compound  functional  remark  reaction energy at infinite separation of the adsorbed species [eV]
reaction Mo(Cp)* + H* → Mo* + CpH* on Mo(321)  rev-vdW-DF2  this method puts whole depositions too far uphill  0.90